Calculated properties

V_O + H near the Si4O5N2/Si(001) interface, in the amorphous Si4O5N2, 4.7 Å away from interface 1 / HSE06 hybrid DFT (remark: one site in one model; the passivant doesn't stay bonded at the defect; the defect moves or rebonds away from this site; its rebonding leaves an atom further out short of a bond; its depth differs with its charge; this method missed its lab check) / 29Si isotropic hyperfine interaction at the main spin-bearing atom, charge state +2: -1056.4 MHz
Si on C's site near the interface of nitrided SiO2 on the polar faces of 4H-SiC, 6.4 Å into the 4H-SiC from interface 1, the Si face, (0001), of 4H-SiC against nitrided SiO2, at a site bonded to 4 Si / HSE06 hybrid DFT (remark: one site in one model; this method missed its lab check) / 29Si isotropic hyperfine interaction at the main spin-bearing atom, charge state +1: -3.8 MHz
missing N atom near the interface of a Si3N4 film on GaN(1-100), 5.2 Å deep in the a-Si3N4 layer measured from interface 2, bonded to 3 Si / HSE06 hybrid DFT (remark: one site in one model; its rebonding leaves an atom further out short of a bond; this method missed its lab check) / 29Si isotropic hyperfine interaction at the main spin-bearing atom, charge state +2: -955.5 MHz
V_Si near the interface of SiO2 on strain-relaxed Si0.25Ge0.75(001), 0.2 Å from interface 1 in a-SiO2, coordinated by 2 O and 2 Si / HSE06 hybrid DFT (remark: one site in one model; the defect moves or rebonds away from this site; this method missed its lab check) / 29Si isotropic hyperfine interaction at the main spin-bearing atom, charge state -1: -275.4 MHz
oxygen vacancy near the a-La2O3/a-SiO2 interface, 3.3 Å deep in the a-SiO2 layer measured from interface 1, bonded to 2 Si / HSE06 hybrid DFT (remark: one site in one model; this method missed its lab check) / 29Si isotropic hyperfine interaction at the main spin-bearing atom, charge state -1: -572.0 MHz